Calculated properties

Calculations on CH3C(C)OH on the (111) surface of rhodium with rev-vdW-DF2 yield a net atoms-in-molecules (AIM) charge of the adsorbate of -0.13 e, a work-function difference between the surface with and without the adsorbate, one adsorbate per 1.01 nm² of -0.50 eV and a highest harmonic vibrational frequency of the adsorbate of 3303 cm⁻¹.